Q: What does r2SCAN meta-GGA give for CdHgVO4 in Cm?
A: The crystallographic density D_x is 7.464 g cm⁻³, the average nearest-neighbor distance is 1.912 Å, the a is 11.96 Å, the unit-cell edge length b is 3.126 Å, the lattice parameter c is 5.511 Å and the conventional-cell β is 112.4 deg.

Q: What does DFT (PBEsol) give for SrLaZn3In in P3m1?
A: The crystallographic density D_x is 6.034 g cm⁻³, the average nearest-neighbor distance is 2.903 Å, the a is 4.690 Å, the lattice parameter c is 7.765 Å and the mean distance d_avg of the 14 nearest atoms from the Sr site is 3.558 Å.

Task: estimate the r2SCAN meta-GGA result for orthorhombic W3Mo6Mn2Cr in Imm2.
Answer: crystallographic density D_x 12.28 g cm⁻³, average nearest-neighbor distance 2.654 Å, a 4.348 Å, unit-cell edge length b 13.04 Å, lattice parameter c 6.151 Å and average distance from Cr to its 8 nearest neighbors 2.655 Å

Q: What does r2SCAN meta-GGA give for Mg3Ir2RhSi3 in P-62m?
A: The crystallographic density D_x is 8.094 g cm⁻³, the average nearest-neighbor distance is 2.562 Å, the a is 7.021 Å, the lattice parameter c is 3.098 Å and the mean distance d_avg of the 12 nearest atoms from the Si site is 2.780 Å.

Task: estimate the r2SCAN meta-GGA result for cubic Ba3NF3 in Pm-3m.
Answer: crystallographic density D_x 4.785 g cm⁻³, average nearest-neighbor distance 2.757 Å, a 5.513 Å and mean distance d_avg of the 6 nearest atoms from the Ba site 2.757 Å

Q: What does r2SCAN meta-GGA give for hexagonal ZrAuAl in P-6m2?
A: The crystallographic density D_x is 9.447 g cm⁻³, the average nearest-neighbor distance is 2.714 Å, the a is 4.424 Å, the lattice parameter c is 3.268 Å and the mean distance d_avg of the 14 nearest atoms from the Zr site is 3.066 Å.

Task: estimate the r2SCAN meta-GGA result for cubic Sr6TiO8 in Fm-3m.
Answer: crystallographic density D_x 4.626 g cm⁻³, average nearest-neighbor distance 2.286 Å, a 10.02 Å and mean distance d_avg of the 6 nearest atoms from the Ti site 2.035 Å

Task: estimate the r²SCAN+D3(BJ) result for monoclinic SbOCl2Br in C2/m.
Answer: crystallographic density D_x 3.977 g cm⁻³, average nearest-neighbor distance 2.240 Å, a 13.08 Å, unit-cell edge length b 3.788 Å, lattice parameter c 11.34 Å and conventional-cell β 121.0 deg

Q: What does r2SCAN meta-GGA give for monoclinic Sn5SiGe2 in Cm?
A: The crystallographic density D_x is 5.317 g cm⁻³, the average nearest-neighbor distance is 2.592 Å, the a is 16.30 Å, the unit-cell edge length b is 4.370 Å, the lattice parameter c is 7.595 Å and the conventional-cell β is 117.7 deg.

Task: estimate the r2SCAN meta-GGA result for rhombohedral PdNiSi4 in R-3m.
Answer: crystallographic density D_x 5.288 g cm⁻³, average nearest-neighbor distance 2.366 Å, a 3.936 Å, lattice parameter c 19.48 Å and mean distance d_avg of the 8 nearest atoms from the Pd site 2.468 Å

Q: What does r2SCAN meta-GGA give for Nb3Co4Cu in I4/mmm?
A: The crystallographic density D_x is 9.241 g cm⁻³, the average nearest-neighbor distance is 2.552 Å, the a is 3.880 Å, the lattice parameter c is 13.80 Å and the mean distance d_avg of the 14 nearest atoms from the Co site is 2.761 Å.

Q: What does r2SCAN meta-GGA give for cubic Ba2ZnSbO6 in Fm-3m?
A: The crystallographic density D_x is 6.742 g cm⁻³, the average nearest-neighbor distance is 2.183 Å, the a is 8.191 Å and the mean distance d_avg of the 6 nearest atoms from the Zn site is 2.105 Å.

Q: What does r2SCAN meta-GGA give for cubic Ba3CaSe4 in Pm-3m?
A: The crystallographic density D_x is 4.622 g cm⁻³, the average nearest-neighbor distance is 3.255 Å, the a is 6.510 Å, the average distance from Ba to its 6 nearest neighbors is 3.255 Å and the average distance from Ca to its 6 nearest neighbors is 3.255 Å.

Q: What does r2SCAN meta-GGA give for monoclinic Y5LaN6 in C2/m?
A: The crystallographic density D_x is 6.024 g cm⁻³, the average nearest-neighbor distance is 2.429 Å, the a is 6.088 Å, the unit-cell edge length b is 10.54 Å, the lattice parameter c is 6.080 Å and the conventional-cell β is 109.5 deg.

Q: What does r2SCAN meta-GGA give for PdAuIn2 in P4/mmm?
A: The crystallographic density D_x is 11.83 g cm⁻³, the average nearest-neighbor distance is 2.877 Å, the a is 3.377 Å, the lattice parameter c is 6.561 Å and the mean distance d_avg of the 8 nearest atoms from the Au site is 2.939 Å.

Q: What does r2SCAN meta-GGA give for rhombohedral Pb3Hg2SSe4 in R3m?
A: The crystallographic density D_x is 6.640 g cm⁻³, the average nearest-neighbor distance is 2.765 Å, the a is 4.355 Å, the lattice parameter c is 62.62 Å and the mean distance d_avg of the 4 nearest atoms from the Pb site is 2.945 Å.